DFT results

C2/c Pd5B2(11-1) on Fm-3m RbBr(100) by r2SCAN+rVV10 with HSE06 band edges (remark: this method failed a lab check: a barrier's change between two metals on one substrate) -> electron barrier 2.13 eV, hole barrier 3.23 eV
amorphous Ta0.8La0.2O2.3 in contact with InAs by r2SCAN with hybrid band edges (remark: a learned potential made the glass; this method failed its lab check) -> electron barrier 2.862 eV, hole barrier 2.591 eV
Pmmn CuTe(001) on Pnma GeSe(100) by r2SCAN+rVV10 with HSE06 band edges (remark: this method failed a lab check: a barrier's change between two metals on one substrate) -> electron barrier 0.93 eV, hole barrier 0.40 eV
Os(0001) on SnO2-ended cubic perovskite-type BaSnO3(001) by r2SCAN+rVV10 with HSE06 band edges -> electron barrier -0.05 eV
Ti5Si3(0001)/Si(111) interface with Co substituted for Ti, sheet concentration of 1.95×10¹⁴ atoms/cm² by r²SCAN (remark: another sort of site lies lower; a nearly equal site gives another shift; an idealized interface; this method failed its lab check) -> electron barrier 0.41 eV, hole barrier 0.37 eV
Cu(111) on paratellurite-type TeO2(100) by r2SCAN+rVV10 with HSE06 band edges -> electron barrier 1.61 eV
SrTiO3(100) with a Ru(10-10) overlayer by r2SCAN+rVV10 with HSE06 band edges (remark: this method failed a lab check: a barrier's change between two metals on one substrate) -> electron barrier 0.65 eV, hole barrier 2.69 eV; vs lab value: Ru on SrTiO3: Schottky barrier for electrons = 1.5 eV (film, approximate, internal photoemission)
Cu(111) on Ca-ended orthorhombic perovskite-type CaSnO3(010) by r2SCAN+rVV10 with HSE06 band edges -> electron barrier 0.75 eV